Simulation summary

Task: estimate the r2SCAN result for the Mössbauer hyperfine parameters of 193Ir in InIrNiHf (F-43m, cubic).
Answer: Ir Mössbauer isomer shift with respect to iridium metal 0.75 mm/s

Task: estimate the r2SCAN result for the Mössbauer hyperfine parameters of 193Ir in IrY2O6 (P21/c, monoclinic).
Answer: Ir Mössbauer isomer shift with respect to iridium metal 1.07 mm/s

Q: What does r2SCAN give for the 193Ir Mössbauer spectrum of Y2IrSn6 (Cmmm)?
A: The Ir Mössbauer isomer shift with respect to iridium metal is -0.32 mm/s.

Task: estimate the r2SCAN result for the Mössbauer hyperfine parameters of 193Ir in GaPdIrMg (Pmmm, orthorhombic).
Answer: Ir Mössbauer isomer shift with respect to iridium metal -0.75 mm/s

Q: What does r2SCAN give for the Mössbauer hyperfine parameters of 193Ir in Ir4LaCa (F-43m, cubic)?
A: The Ir Mössbauer isomer shift with respect to iridium metal is 1.19 mm/s.

Task: estimate the r2SCAN result for the Mössbauer hyperfine parameters of 193Ir in Al3Ir2NiTi2Sc (Amm2, orthorhombic).
Answer: Ir Mössbauer isomer shift with respect to iridium metal 1.51 mm/s

Task: estimate the r2SCAN result for the Mössbauer hyperfine parameters of 193Ir in IrMgSb (F-43m, cubic).
Answer: Ir Mössbauer isomer shift with respect to iridium metal 0.20 mm/s and quadrupole splitting (QS) at the Ir site 0.00 mm/s

Q: What does r2SCAN give for the Mössbauer hyperfine parameters of 193Ir in IrCo5Mn6 (Immm, orthorhombic)?
A: The Ir Mössbauer isomer shift with respect to iridium metal is 1.37 mm/s.

Q: What does r2SCAN give for the Mössbauer hyperfine parameters of 193Ir in IrLaGeO (P4/nmm, tetragonal)?
A: The Ir Mössbauer isomer shift with respect to iridium metal is -0.41 mm/s.

Task: estimate the r2SCAN result for the Mössbauer hyperfine parameters of 193Ir in PdIrTa (Cmcm, orthorhombic).
Answer: Ir Mössbauer isomer shift with respect to iridium metal 0.84 mm/s

Q: What does r2SCAN give for the Mössbauer hyperfine parameters of 193Ir in Pt2Ir2Rh (C2/m, monoclinic)?
A: The Ir Mössbauer isomer shift with respect to iridium metal is -0.15 mm/s.

Q: What does r2SCAN give for the Mössbauer hyperfine parameters of 193Ir in Zn2IrBa2 (C2/m, monoclinic)?
A: The Ir Mössbauer isomer shift with respect to iridium metal is 1.48 mm/s.

Task: estimate the r2SCAN result for the Mössbauer hyperfine parameters of 193Ir in Ir2Hf2Y (I4/mmm, tetragonal).
Answer: Ir Mössbauer isomer shift with respect to iridium metal 2.58 mm/s

Q: What does r2SCAN give for the Mössbauer hyperfine parameters of 193Ir in GaIr2Sr2 (C2/c, monoclinic)?
A: The Ir Mössbauer isomer shift with respect to iridium metal is 1.38 mm/s.

Task: estimate the r2SCAN result for the Mössbauer hyperfine parameters of 193Ir in SnCuPdIr (F-43m, cubic).
Answer: Ir Mössbauer isomer shift with respect to iridium metal -1.02 mm/s and quadrupole splitting (QS) at the Ir site 0.00 mm/s

Task: estimate the r2SCAN result for the Mössbauer hyperfine parameters of 193Ir in AuIrZr4 (F-43m, cubic).
Answer: Ir Mössbauer isomer shift with respect to iridium metal 2.61 mm/s

Task: estimate the r2SCAN result for the Mössbauer hyperfine parameters of 193Ir in Au2IrY5 (Pbam, orthorhombic).
Answer: Ir Mössbauer isomer shift with respect to iridium metal 2.84 mm/s

Task: estimate the r2SCAN result for the Mössbauer hyperfine parameters of 193Ir in Pd2IrRh (R3m, rhombohedral).
Answer: Ir Mössbauer isomer shift with respect to iridium metal 0.28 mm/s

Task: estimate the r2SCAN result for the 193Ir Mössbauer spectrum of InGaIrO6 (P-31c).
Answer: Ir Mössbauer isomer shift with respect to iridium metal 0.80 mm/s

Task: estimate the r2SCAN result for the 193Ir Mössbauer spectrum of NiIrGa (C2/m).
Answer: Ir Mössbauer isomer shift with respect to iridium metal -0.33 mm/s

Q: What does r2SCAN give for the Mössbauer hyperfine parameters of 193Ir in IrGaCaO6 (P-31c, trigonal)?
A: The Ir Mössbauer isomer shift with respect to iridium metal is 1.56 mm/s.

Q: What does r2SCAN give for the 193Ir Mössbauer spectrum of ZnPtIrO6 (P-31c)?
A: The Ir Mössbauer isomer shift with respect to iridium metal is 0.57 mm/s.

Task: estimate the r2SCAN result for the Mössbauer hyperfine parameters of 193Ir in IrRhCuS4 (Imma, orthorhombic).
Answer: Ir Mössbauer isomer shift with respect to iridium metal -0.31 mm/s

Task: estimate the r2SCAN result for the Mössbauer hyperfine parameters of 193Ir in HgIr2Lu3 (P4/mmm, tetragonal).
Answer: Ir Mössbauer isomer shift with respect to iridium metal 1.20 mm/s

Q: What does r2SCAN give for the Mössbauer hyperfine parameters of 193Ir in IrSmSi3 (I4mm, tetragonal)?
A: The Ir Mössbauer isomer shift with respect to iridium metal is 0.73 mm/s.

Q: What does r2SCAN give for the Mössbauer hyperfine parameters of 193Ir in Ag5IrLa6 (Cmmm, orthorhombic)?
A: The Ir Mössbauer isomer shift with respect to iridium metal is 2.35 mm/s.

Task: estimate the r2SCAN result for the Mössbauer hyperfine parameters of 193Ir in IrTi6P2 (P-62m, hexagonal).
Answer: Ir Mössbauer isomer shift with respect to iridium metal 3.15 mm/s

Q: What does r2SCAN give for the Mössbauer hyperfine parameters of 193Ir in Ir2Sc7Te2 (Imm2, orthorhombic)?
A: The Ir Mössbauer isomer shift with respect to iridium metal is 2.49 mm/s.

Task: estimate the r2SCAN result for the Mössbauer hyperfine parameters of 193Ir in IrRh14Mn (P4/mmm, tetragonal).
Answer: Ir Mössbauer isomer shift with respect to iridium metal 0.82 mm/s

Q: What does r2SCAN give for the Mössbauer hyperfine parameters of 193Ir in IrCaF6 (R-3, rhombohedral)?
A: The Ir Mössbauer isomer shift with respect to iridium metal is -1.75 mm/s.

Task: estimate the r2SCAN result for the Mössbauer hyperfine parameters of 193Ir in SnIr2Mg (P4/mmm, tetragonal).
Answer: Ir Mössbauer isomer shift with respect to iridium metal -0.90 mm/s

Q: What does r2SCAN give for the Mössbauer hyperfine parameters of 193Ir in IrLi2F6 (P42/mnm, tetragonal)?
A: The Ir Mössbauer isomer shift with respect to iridium metal is -1.62 mm/s.